Calculated properties

With HSE06, we obtain for HfPo₂O₆ (Immm, orthorhombic) a computed E_gap of 3.27 eV. With HSEsol, we obtain for SiB₄Se₄ (I4̄, tetragonal) a computed E_gap of 1.92 eV. Calculations on TlSe-type InGaSe2 (I4/mcm) with HSE06 yield a computed E_gap of 0.11 eV. Calculations on Cs₄MgSb₂ (R3̄m, rhombohedral) with HSE06 yield a computed E_gap of 1.16 eV. Calculations on SrCa(O2)2 (C2/m) with HSE06 yield a computed E_gap of 4.90 eV. With r²SCAN0, we obtain for SrB2O4 (Pccn) a computed E_gap of 8.43 eV. Calculations on ZnIn3SnP5 (C222) with HSE06 yield a computed E_gap of 1.36 eV. With r²SCAN, we obtain for Pd₅Au₂O₈ (P2₁/c, monoclinic) a computed E_gap of 0.20 eV. Calculations on BaGe₂As₂ (P4₂mc, tetragonal) with HSE06 yield a computed E_gap of 0.71 eV. Calculations on Mg₅Ga₆O₁₄ (P1̄, triclinic) with HSEsol yield a computed E_gap of 4.81 eV. With r²SCAN, we obtain for Co₄SiP₃ (Pm, monoclinic) a computed E_gap of 0.00 eV. With r²SCAN, we obtain for gallium(II) sulfide (Pnnm, orthorhombic) a computed E_gap of 2.15 eV. As measured, GaS (phase not stated) has a band gap of 2.5 eV (indirect, bulk). With G0W0 with spin-orbit coupling, we obtain for K8Bi3Ta5O24 (Pm-3m) a computed E_gap of 2.62 eV. Calculations on K₂MgTe₂ (Cmc2₁, orthorhombic) with DD-r²SCANH with spin-orbit coupling yield a computed E_gap of 3.46 eV. Calculations on NaAlTe₂ (P1̄, triclinic) with HSE06 yield a computed E_gap of 2.68 eV. Calculations on BTe (P3̄m1, trigonal) with HSE06+D3 yield a computed E_gap of 1.87 eV. With HSE06, we obtain for bismuth telluride (P3̄m1, trigonal) a computed E_gap of 1.03 eV. In experiments on Bi2Te3 (Sb2Te3 type), the band gap is 0.13 eV (single crystal, 290 K, indirect, nearly intrinsic crystal, optical transmission). Calculations on Ta₂Ru₄ZnSn (P4/mmm, tetragonal) with HSE06 yield a computed E_gap of 0.18 eV. With HSE06, we obtain for Pb5Bi2Te8 (C2/m) (remark: without spin-orbit coupling) a computed E_gap of 0.15 eV. Calculations on Na₃IrB (P4/nmm, tetragonal) with r²SCAN yield a computed E_gap of 0.00 eV. With r²SCAN, we obtain for Sr₃PbO (P6₃/mmc, hexagonal) a computed E_gap of 1.00 eV. With HSE06, we obtain for Ca₂CuZn₂P₃ (P6₃/mmc, hexagonal) a computed E_gap of 0.89 eV. With r²SCAN+rVV10, we obtain for SrHfSe3 (P63/mmc) (remark: without spin-orbit coupling) a computed E_gap of 0.00 eV. Calculations on beta-metaboric acid with TASK yield a computed E_gap of 9.25 eV. With r²SCAN+rVV10, we obtain for AgScSe₂ (R3̄m, rhombohedral) a computed E_gap of 1.25 eV. With r²SCAN, we obtain for KP₃ (P1, triclinic) (spin polarization neglected) a computed E_gap of 2.11 eV. With HSE06, we obtain for α-boron suboxide a computed E_gap of 2.81 eV. With r²SCANh, we obtain for Li₂Ge₂Te₃ (Cm, monoclinic) a computed E_gap of 1.57 eV. Calculations on Sr₃SnS (Pnma, orthorhombic) with HSE06 yield a computed E_gap of 1.15 eV. With HSE06, we obtain for Ca₂HfZrS₆ (P2₁/c, monoclinic) a computed E_gap of 2.16 eV. Calculations on LiWSbO₆ (R3, rhombohedral) with HSE06 yield a computed E_gap of 4.07 eV. With HSE06, we obtain for yttrium oxytungstate (P321, trigonal) a computed E_gap of 4.77 eV.